Mg5Ag4Ge (magnesium silver germanide) (P4/mmm) by r2SCAN → width of hyperbolic range 0.00 eV, mean interband ε2 from 800 to 2500 nm 37
intermetallic Mg14ZnSn (P-6m2) by r2SCAN → colour CIELAB (L*) 95, colour CIELAB (a*) 0.00, colour CIELAB (b*) 0.00, colour CIELAB (C*) 0.00
Fe6GaSi (iron gallium silicide) (P4/mmm) by r2SCAN → interband ε2 (3 eV) 13, interband ε2 (5 eV) 7.0
Nb5Pd4P4 (niobium palladium phosphide) (I4/m) by r2SCAN → elastic constant (C16) 4.2 GPa
Cs4ZnSb2 (cesium zinc antimonide) (R-3m) by r2SCAN+rVV10 → energy above hull 0.0 meV/atom, cohesive energy 2.07 eV/atom, density 3.88 g/cm³, formation energy with spin-orbit coupling -0.588 eV/atom
Sr4Zn3Sb8 (strontium zinc antimonide) (I-42m) by r2SCAN+rVV10 → resistivity times mean free path along worst axis 170 ×10⁻¹⁶ Ω m²
intermetallic MgPdPtAu (Pmmm) by r2SCAN → shear modulus 56.0 GPa, Young's modulus 150 GPa, Poisson ratio 0.34, density 13.8 g/cm³, hydrostatic bulk modulus 158 GPa, universal anisotropy index 1.2
C14H14CdN4O4 (Iba2) by r2SCAN+rVV10 → distance to the next valence band 0.00 eV